DFT results

Within transition-state theory on r2SCAN+rVV10 with PBEsol's prefactor, a lone Nb adatom at a square-microfaceted A step on Pt(111) (remark: this method missed its lab check on barriers; the adatom is metastable, as it's lower once it enters or rearranges the surface; the program warned about an electronic state; the slab's magnetism may be an artefact) is found to have a downhill hop rate across the step edge, per path, 25 °C of 6.5e-08 s⁻¹, a downhill hop rate across the step edge, per path, 100 °C of 0.00061 s⁻¹, a downhill hop rate across the step edge, per path, 250 °C of 21 s⁻¹ and a downhill hop rate across the step edge, per path, 400 °C of 6700 s⁻¹.

Within transition-state theory on r2SCAN+rVV10, a lone In adatom at a square-microfaceted A step on Zn(0001) (remark: this method missed its lab check on barriers) is found to have a downhill hop rate across the step edge, per path, 25 °C of 3.6e+09 s⁻¹, a downhill hop rate across the step edge, per path, 100 °C of 1e+10 s⁻¹ and a downhill hop rate across the step edge, per path, 250 °C of 3.6e+10 s⁻¹.

an isolated Al atom adsorbed at the B-type ledge of Hf(0001) (triangular microfacet geometry) was studied in transition-state theory on PBEsol (remark: the same calculation in r2SCAN+rVV10 missed its lab check on barriers), where its downhill hop rate across the step edge, per path, 25 °C equals 3.8e-05 s⁻¹, its downhill hop rate across the step edge, per path, 100 °C equals 0.10 s⁻¹, its downhill hop rate across the step edge, per path, 250 °C equals 800 s⁻¹ and its downhill hop rate across the step edge, per path, 400 °C equals 120000 s⁻¹.